InAlSe3 (R3m, rhombohedral); HSEsol; average electron effective mass: 0.14 mₑ
La3Y3ScSe8 (R-3m, rhombohedral); BEEF-vdW; density of states N(E) averaged over approximately E_F ± 0.4 eV: 0.589 states/eV per atom
BaMgS2O8 (R-3, rhombohedral), Se_{S} defect, 1 in every 8 substituted; HSE06; substitution energy: 3.6 eV
Sn6SiO8 (F-43m, cubic); PBEsol; formation enthalpy: -1.6 eV atom⁻¹
TaMo7 (R-3m), (10-10) surface, 5.1 Å film; HSE12s (remark: doubtful: it includes the strain energy of another functional's geometry); surface energy per unit area: 3.4 J/m2
Rb2SrZn2S4 (C2/m); LDA; average electron effective mass: 0.25 mₑ
TiNbCAs (P-3m1); PET-MAD-S 1.6 (machine-learned potential) (remark: without LO-TO splitting); highest phonon wavenumber at q = 0 (without LO–TO splitting): 557 cm^-1
PdTeI (P42/mmc, tetragonal), (001) face, t_film = 11.2 Å; HSE12; calculated lowest direct bandgap: 0.709 eV
Ta4Nb3 (R-3m, rhombohedral); r²SCAN+SOC; formation enthalpy: 0.0 eV atom⁻¹
V7Ni (Im-3m, cubic); HSE06; density of states N(E) averaged over approximately E_F ± 0.4 eV: 0.930 states/eV per atom
Mg4HgSeTe4 (Imm2, orthorhombic); HSE06; formation enthalpy: -0.9 eV atom⁻¹
ScAgCr2O8 (I-4m2, tetragonal), W_{Cr} defect (site 2 of 2), 1 in every 6 substituted; r2SCAN; unit cell dimension a: 7.011 Å; unit-cell edge length c: 6.146 Å; average distance from the dopant site to its 4 nearest neighbors: 1.776 Å; atomic volume change ΔΩ/Ω_0: 2.081 %